Task: estimate the HSE06 on r²SCAN geometries result for a Zn atom (neighbours O at 1.90, 2.00, 2.02 and 2.11 Å; H at 1.78 Å; nearest metal Ga at 2.83 Å; 1.78 Å from the defect) at interstitial H (charge 0; as H on metal; nearest metals Zn at 1.8 Å, Zn at 1.8 Å, Zn at 2.5 Å, Zn at 2.6 Å and Ga at 2.8 Å) in amorphous InGaZnO4 of low density (5.53 g/cm³) (remark: a learned potential made the glass; the structure isn't a minimum in HSE06; this form is never the stable one in HSE06).
Answer: integrated s spin density within the atom's PAW sphere -0.013 electrons, p component of the local spin magnetization in the PAW sphere -0.003 electrons and local d spin magnetization in the PAW sphere 0.071 electrons

Q: What does LAK on r²SCAN geometries give for an O atom (neighbours Ga at 1.80 Å (which has 3 O), Ga at 1.85 Å (5 O), Zn at 2.07 Å (5 O); 3.24 Å from the defect) at an O vacancy holding one H (charge 0; as H on metal; the missing O was bonded to 3 Ga; nearest metals Ga at 1.5 Å, Ga at 1.8 Å, Ga at 2.1 Å, Ga at 3.2 Å and Ga at 3.7 Å) in amorphous Ga-Zn mixed oxide with a molar Ga-to-Zn ratio of 5:1 (remark: a learned potential made the glass; this form is never the stable one in HSE06)?
A: The integrated s spin density within the atom's PAW sphere is 0.004 electrons and the p component of the local spin magnetization in the PAW sphere is 0.059 electrons.

Task: estimate the HSE06 on r²SCAN geometries result for a Zn atom (neighbours O at 1.89, 1.92 and 2.09 Å; nearest metal Ga at 2.92 Å; 2.3 Å from the defect) at an O vacancy (charge +1; the missing O was bonded to 2 In and 2 Zn; nearest metals In at 1.9 Å, In at 2.3 Å, Zn at 2.3 Å, Zn at 2.4 Å and Zn at 3.4 Å) in amorphous oxide with a metal composition of In:Ga:Zn = 1:3:2 (remark: a learned potential made the glass; this form is never the stable one in HSE06).
Answer: integrated s spin density within the atom's PAW sphere 0.016 electrons, p component of the local spin magnetization in the PAW sphere 0.015 electrons and local d spin magnetization in the PAW sphere 0.006 electrons

Q: What does r²SCAN give for an O atom (neighbours Zn at 1.93 Å (which has 4 O), Ga at 1.96 Å (4 O), Zn at 2.04 Å (4 O), Zn at 2.19 Å (5 O); 3.26 Å from the defect) at an O vacancy (charge +1; the missing O was bonded to 1 Ga and 2 Zn; nearest metals Zn at 1.5 Å, Ga at 2.0 Å, Zn at 2.8 Å, Ga at 3.0 Å and Zn at 3.1 Å) in amorphous Ga-Zn oxide (Ga:Zn = 2:1) (remark: a learned potential made the glass; this form is never the stable one in HSE06)?
A: The integrated s spin density within the atom's PAW sphere is 0.004 electrons and the p component of the local spin magnetization in the PAW sphere is 0.057 electrons.

Task: estimate the r²SCAN result for a Zn atom (neighbours O at 1.93, 1.97 and 2.01 Å; nearest metal Zn at 2.93 Å; 1.97 Å from the defect) at an O vacancy (charge +1; the missing O was bonded to 2 Ga and 1 Zn; nearest metals Ga at 1.6 Å, Zn at 2.0 Å, Ga at 2.9 Å, Zn at 3.0 Å and Ga at 3.4 Å) in amorphous Ga-Zn mixed oxide with a molar Ga-to-Zn ratio of 1:5 (remark: a learned potential made the glass; this form is never the stable one in HSE06).
Answer: integrated s spin density within the atom's PAW sphere 0.011 electrons, p component of the local spin magnetization in the PAW sphere 0.022 electrons and local d spin magnetization in the PAW sphere 0.014 electrons

Q: What does LAK on r²SCAN geometries give for an O atom (neighbours Ga at 1.83 Å (which has 4 O), Zn at 1.93 Å (4 O), Zn at 2.01 Å (5 O), Ga at 2.28 Å (5 O); 2.53 Å from the defect) at interstitial H (charge 0; as H on metal; nearest metals Zn at 1.8 Å, Zn at 1.8 Å, Ga at 2.9 Å, Ga at 2.9 Å and Zn at 3.2 Å) in amorphous In-Ga-Zn oxide (In:Ga:Zn = 1:3:6) (remark: a learned potential made the glass; the structure isn't a minimum in HSE06; this form is never the stable one in HSE06)?
A: The integrated s spin density within the atom's PAW sphere is 0.004 electrons and the p component of the local spin magnetization in the PAW sphere is 0.081 electrons.

Task: estimate the LAK on r²SCAN geometries result for a Ga atom (neighbours O at 1.89, 1.89, 1.90, 1.95 and 2.14 Å; nearest metal Ga at 2.87 Å; 4.27 Å from the defect) at an O vacancy holding one H (charge 0; as H on metal; the missing O was bonded to 3 Ga; nearest metals Ga at 1.6 Å, Ga at 1.8 Å, Ga at 2.0 Å, Ga at 3.2 Å and Ga at 3.4 Å) in Ga<sub>2</sub>O<sub>3</sub> (amorphous) (remark: a learned potential made the glass; this form is never the stable one in HSE06).
Answer: integrated s spin density within the atom's PAW sphere 0.004 electrons, p component of the local spin magnetization in the PAW sphere 0.004 electrons and local d spin magnetization in the PAW sphere 0.001 electrons

Q: What does r²SCAN give for an In atom (neighbours O at 2.10, 2.11, 2.19, 2.19 and 2.21 Å; nearest metal Ga at 2.88 Å; 2.4 Å from the defect) at an O vacancy holding one H (charge 0; as H on metal; the missing O was bonded to 3 In and 1 Ga; nearest metals Ga at 2.2 Å, In at 2.4 Å, In at 2.5 Å, In at 2.6 Å and Zn at 3.1 Å) in amorphous In-Ga-Zn oxide (In:Ga:Zn = 1:2:1) (remark: a learned potential made the glass; it may ionize in a larger cell; this form is never the stable one in HSE06)?
A: The integrated s spin density within the atom's PAW sphere is 0.008 electrons, the p component of the local spin magnetization in the PAW sphere is 0.001 electrons and the local d spin magnetization in the PAW sphere is 0.000 electrons.